a-HfO₂ slab with 6.7 surface OH per nm², reaction HfCl4 → HfCl3* + Cl* at a full inhibitor layer of iodoethane (bound by EtI → C2H5* + I*; 1.7 per nm²), 10 Pa gas pressure, 1.19 nm² cell
functional: transition-state theory on r2SCAN+rVV10
remark: not checked against measurements; one patch of a glass that a learned potential made; with estimated vibrations
log10 of the first-order pre-exponential factor for reaction of the adsorbed species in s⁻¹ at 250 °C: 12.7
log10(k/s⁻¹) from the adsorbed state at 250 °C: 1.9

isolated C⁰–Ti⁰ atom pair, head-on approach along the lowest potential curve found, at the stated c.m. energy
functional: scalar-relativistic r2SCAN
remark: not checked against measurements; r2SCAN's free Ti atom has a configuration that isn't the lowest in CCSD(T)
closest-approach distance at 1 eV: 1.230 angstrom
closest-approach distance at 3 eV: 1.179 angstrom
closest-approach distance at 10 eV: 1.065 angstrom
closest-approach distance at 30 eV: 0.908 angstrom
closest-approach distance at 100 eV: 0.710 angstrom
closest-approach distance at 300 eV: 0.523 angstrom

GaInO₄Zn (space group #10), aluminum substitutional on gallium neighboring the oxygen self-interstitial, Ga and Zn ordered in rows, charge 0, Cs symmetry, local vibrational mode: the highest of 2, mainly a stretch of O-O
functional: PBEsol at r2SCAN's lattice
remark: its lab check passed, but had no case like this
harmonic wavenumber ν̃: 970 cm⁻¹

amorphous SiC:H with a hydrogen content of 42 at.% (simulation cell Si₄₀C₄₄H₆₀), reaction Si-Si + HCl → Si-Cl + H-Si of one molecule with one Si-Si bond, at one 2.49 Å bond picked for a low product, with the attacked Si bonded to 1 H, 2 C and 1 Si, and the leaving Si to 3 C and 1 Si at angles of 98°, 107° and 135° to the bond
functional: PBE0-D3(BJ) on r2SCAN+rVV10 geometries
remark: the same calculation in r2SCAN+rVV10 missed its lab check on reaction energies; the glass is a bond-switching model
energy of the product minus that of the free molecule plus the empty glass: -1.00 eV

aqueous cleavage of the Si-O bond of SiF-O at a corner of the cage Si4O6, whose other corners bear H (a cluster model of SiO2) by water, pure water, 3 explicit water molecules added, via the associative pathway
functional: PBE0-D3(BJ)/SMD//B3LYP-D4
remark: this method missed its lab check
largest free energy barrier at 25 °C measured from the reactants or any preceding minimum: 32.6 kJ mol⁻¹
decadic logarithm of the Eyring–Polanyi rate per bond in s⁻¹ at 25 °C in neat water: 7.1

methyl-terminated amorphous SiO₂ with residual OH (2.8 Si-CH₃ and 1.4 OH per nm²), a model of SiOCH, CF3C2H4SH adsorbed, A = 1.45 nm² per cell
functional: r2SCAN+rVV10
remark: one patch of a glass that a learned potential made; the slab may have a lower form
supercell dipole moment change due to adsorption, positive when the positive end points to the vacuum: -0.06 e Å
vibrational zero-point term in the adsorption energy: 0.03 eV
harmonic ΔS of adsorption at 250 °C and 1 bar: -177 J/(mol K)

cyclo[C(CH₂CH₃)(SiH₂)CHCHCHCH]* dissociation to (EtCp)* and SiH₂* over Si-terminated IrSi(011) (indexed with b < a < c)
functional: harmonic transition-state theory on RPBE//rev-vdW-DF2
log10(k1/s⁻¹), forward step, T = 200 °C: 2.4
log10(k1/s⁻¹), forward step, T = 300 °C: 4.4
log10(k1/s⁻¹), forward step, T = 400 °C: 5.7
log10 of the reverse rate constant in s⁻¹ at 300 °C, per site at unit coverages: 2.3

reaction of [Hg(H₂O)₆]²⁺ with C₂H₃N₃ in water to give [Hg(C₂H₃N₃)(H₂O)₅]²⁺ and H₂O, ligand, in any protonation state: 1,2,4-triazole
functional: ωB97M-V/SMD//B3LYP-D4 with no outer waters
remark: this method missed its lab check; the method's mean absolute error on like measurements is 8.1 log units
log10 K_assoc at T = 25 °C: 3.1
standard molar Gibbs energy of reaction at 25 °C: -17.9 kJ mol⁻¹